Simulation summary

We ran DD-PBE0 on HSE06 geometries on nitrogen-site sulfur complexed with a vacant boron site (SN–VB) in boron nitride (F-43m, #216) (charge -1, spin 1/2, about C3v symmetry, nucleus: B with 4 N at 1.55 to 1.57 Å, 6.09 Å from the atom with the most spin, mean of 3 alike) and found that its isotropic ¹¹B hyperfine coupling constant is 1.13 MHz, its ¹¹B anisotropic hyperfine constant b (A∥ = a + 2b) is 0.34 MHz, its e²qQ/h for ¹¹B is -0.22 MHz and its net unpaired spin inside the atomic Voronoi polyhedron is 0.002 electrons.